DFT results

| formula | symmetry | theory | mean atomic volume [Å³ per atom] |
|---|---|---|---|
| Y$_{2}$NiGe$_{6}$ | Amm2, orthorhombic | r2SCAN | 19.1 |
| SrAs4 | P41212 | r2SCAN+rVV10 | 29.5 |
| Tl$_{3}$PuS$_{3}$ | P2$_{1}$/m, monoclinic | r2SCAN+rVV10 | 29.2 |
| Tb3NiGe2 | Pnma | r2SCAN | 22.4 |
| KCaCuF$_{6}$ | Imma, orthorhombic | r2SCAN | 14.5 |
| AcCrOSe$_{2}$ | C2/m, monoclinic | r2SCAN | 20.3 |
| Ba12PtAg6 | R-3 | r2SCAN | 46.0 |
| CsSb(SO$_{4}$)$_{2}$ | P2$_{1}$2$_{1}$2$_{1}$, orthorhombic | r2SCAN | 15.9 |
| In$_{2}$Ga$_{2}$Al | P4/mbm, tetragonal | r2SCAN | 21.5 |
| PdAl7 | Cmcm | r2SCAN | 15.6 |
| LiAc$_{2}$TcO$_{6}$ | P2$_{1}$/c, monoclinic | r2SCAN | 12.8 |
| MgTiPd$_{2}$Ga$_{2}$ | P$\bar{3}$m1, trigonal | r2SCAN | 15.9 |